Simulation summary

According to DFT-HSE06, InTiVF6 (C2/c) has a calculated least direct gap of 2.79 eV. At the DFT-HSE06 level, CeMgPN (R-3m) shows a calculated least direct gap of 1.75 eV and a calculated band gap with spin-orbit coupling of 1.71 eV. According to DFT-r2SCAN, BaGaF5 (C2/c) has a calculated least direct gap of 6.88 eV. According to DFT-HSE06, RbMnPuS3 (Cmcm) has a calculated least direct gap of 2.32 eV. At the DFT-HSE06 level, Ba2SrBiO6 (R-3) shows a calculated least direct gap of 0.43 eV. At the DFT-HSE06 level, Li2RuO4 (P4122) shows a calculated least direct gap of 0.53 eV. According to DFT-HSE06, Sr3ScSb3 (P21/c) has a calculated least direct gap of 1.75 eV, a calculated band gap with spin-orbit coupling of 1.71 eV and a calculated least direct gap with spin-orbit coupling of 1.71 eV. According to DFT-HSE06, Rb2SrPuBr8 (P2/m) has a calculated least direct gap of 1.62 eV.